Calculated properties

HSE06 hybrid DFT predicts that monoclinic In2Al3N5 (indium aluminum nitride) (C2/m) (-1% biaxial strain in the (001) plane) has a calculated E_g of 3.29 eV.